We ran r2SCAN meta-GGA on ThOS (P4/nmm) and found that its largest eigenvalue of κ_lat (r2SCAN, phonon BTE, T = 300 K) is 11.79 W m⁻¹ K⁻¹.

When ordered Mg1.5Zn0.5Au (Cmmm) is calculated with r2SCAN meta-GGA, the incompressibility is 79 GPa.